Simulation summary

We ran BLYP on MgCdS2 (P3m1) (+3% uniaxial strain along [11-20]) and found that its strain energy E_s is 3.761 meV/atom and its uniaxial normal stress (compression negative) is 1.535 GPa.
When Cd₄MgTe₅ (R3m) is calculated with PET-MAD-S 1.6 (machine-learned potential), the lowest zone-centre optic mode frequency (negative when imaginary) is 16.88 1/cm.
When Au₄TiS₄ (I4̄2m) is calculated with r2SCAN meta-GGA, the calculated direct gap E_g,dir is 0.500 eV.
We ran DFT (PBEsol) on InGaNSb (R3m) ((0001)-plane biaxial strain: +0.8%) and found that its length of lattice vector a is 3.909 Å, its unit-cell parameter c is 19.66 Å, its density is 6.136 g/cm^3, its average nearest-neighbor distance is 2.187 Å, its shortest Sb–X distance (X in the first shell) is 2.570 Å and its maximum first-shell bond length around antimony is 2.857 Å.
When Hg₂STe (R3m) is calculated with AM05, the average volume per atom is 30.4 Å3/atom.
When Ge₃Si₃N₈ (Pm) (under uniaxial strain of +1% in the [001] direction, other dimensions fixed) is calculated with PBEsol+D3(BJ), the hole effective mass (harmonic mean over directions) is 1.186 mₑ.
We ran rSCAN on KLiTa₂O₆ (R3) and found that its calculated VBM–CBM gap is 3.14 eV.
When KBaI₃ (P4/mbm) is calculated with mBJ, the calculated direct gap E_g,dir is 4.813 eV.
We ran DFT (PBE) on Ru (Im-3m) and found that its density of electronic states g(E) within roughly 0.2 eV on either side of the Fermi level is 2.013 states/eV per atom and its mean Fermi speed is 3.594 10⁵ m/s.
When NbWCN (Pmm2) is calculated with DFT (PBEsol), the maximum first-shell bond length around nitrogen is 2.242 Å.
We ran PET-OMAD-S+D3(BJ) (machine-learned potential) on Sn₄S₃Se₅ (Cm) and found that its formation enthalpy is -0.44 eV per atom.
When HfZr₃TiN₅ (Cm) is calculated with r2SCAN meta-GGA, the calculated VBM–CBM gap is 0.00 eV.